First-principles data

DFT-HSE06 run on HfPd2P2 (P-3m1), neutral Hf on the P site, 30-atom cell finished: DOS within ~0.4 eV of E_F = 0.390 states/eV per atom
DFT-r2SCAN run on alpha-TiAu, Co incorporated on the Ti sublattice, 1 in 16 finished: DOS within ~0.4 eV of E_F = 0.592 states/eV per atom, degree of spin polarisation around E_F = 2.90 %, net μ_spin per cell = 3.088 μB, maximum local spin moment = 1.950 μB
DFT (LDA) run on Mg3Ag4Al (R-3m) finished: DOS within ~0.4 eV of E_F = 0.268 states/eV per atom
DFT-PBEsol run on La3Pt4 (R-3), Lu substituting for La, 1 in 12 finished: DOS within ~0.4 eV of E_F = 0.475 states/eV per atom
DFT-PBEsol run on Zr2Zn3In3 (Pmmm) finished: DOS within ~0.4 eV of E_F = 0.285 states/eV per atom
optB88-vdW run on Sr2CaInN (P4/mmm), Hf incorporated on the Sr sublattice, 1 in 12 finished: DOS within ~0.4 eV of E_F = 0.731 states/eV per atom
SCAN run on NbMoSe2Te2 (P-6m2), Cl incorporated on the Te sublattice, 1 in 8 (remark: doubtful: the cells may differ in a second way, such as a distortion that only some of them made, so their differences needn't come from the stated change) finished: DOS within ~0.4 eV of E_F = 0.358 states/eV per atom
DFT-HSE06 run on AgCuNiSn (Ama2), Pd incorporated on the Cu sublattice, 1 in 8 finished: DOS within ~0.4 eV of E_F = 0.311 states/eV per atom
TM run on ZrIrGa2 (Cmcm), Mo incorporated on the Zr sublattice, 1 in 8 finished: DOS within ~0.4 eV of E_F = 0.395 states/eV per atom
DFT-PBEsol run on MnCoB2 (Pmc21) finished: DOS within ~0.4 eV of E_F = 0.714 states/eV per atom, degree of spin polarisation around E_F = -28.81 %, maximum local spin moment = 1.559 μB
vdW-DF-cx run on ordered Sn0.6Ge0.4 (Cm), neutral Sn monovacancy (site 1 of 6), 30-atom cell finished: DOS within ~0.4 eV of E_F = 0.272 states/eV per atom
HISS run on Ta3AlC2 (P63/mmc), Li incorporated on the Al sublattice, 1 in 8 finished: DOS within ~0.4 eV of E_F = 0.221 states/eV per atom